Computed values

HSE06 predicts that a (010)-oriented surface of ordered AlP0.25As0.25Sb0.5 (Cm, #8) (6.2 Å slab) has an E_vac − E_CBM of 4.87 eV.
optPBE-vdW predicts that the (100) surface of CaMnF6 (C2/m) (7.8 Å film) has an E_vac − E_CBM of 6.17 eV.
r²SCAN gives a (110) film of In2PSb (about 9 Å thick, with N for the outermost P) an E_vac − E_CBM of 4.17 eV.
HSE06@PBE predicts that a sheet of InGaSSe (Cm) (3 layers) (remark: doubtful) has an E_vac − E_CBM of 3.70 eV.
HISS gives lithium-site sodium (Na_Li) in a sheet of Li2PdI6 (1-in-8 replacement) an E_vac − E_CBM of 5.36 eV.
GGA-PBEsol predicts that a (100)-oriented surface of BaAg2SnS2Se2 (C2, #5) (8.2 Å slab) has an E_vac − E_CBM of 4.03 eV.
WC gives the (100) surface of Ag2TeI4 (I4/m) (16.0 Å film) an E_vac − E_CBM of 5.02 eV.
vdW-DF predicts that a 2D form of SnGeO3 (R-3, #148) (layer number N = 1) has an E_vac − E_CBM of 1.68 eV.